{"compound": "T2-MgAl2C2", "space_group": "P-3m1", "method": "r2SCAN+rVV10", "theoretical density [g/cm³]": 2.99, "energy relative to competing phases [meV per atom]": -40, "cohesive energy E_c [eV atom⁻¹]": 5.14}
{"compound": "CoBO3", "space_group": "R-3c, No. 167", "method": "DFT-HSE06", "theoretical smallest direct gap [eV]": 3.34}
{"compound": "Zr2TiMoSi2", "space_group": "P-4m2, No. 115", "method": "DFT-r2SCAN", "enthalpy of formation [eV atom⁻¹]": -0.84}
{"compound": "Tl4TiS4", "space_group": "P-43m, No. 215", "method": "r2SCAN+rVV10", "cell volume per atom [Å³/atom]": 28.1}